DFT results

Formula, Space group, Case, Method, Mean atomic volume [Å³ per atom]
tetragonal NiAu₃, P4/mmm, -3% biaxial strain in the (001) plane, HSE06 hybrid DFT, 16
tetragonal RhNiZn₂, I4/mmm, -, r2SCAN meta-GGA, 12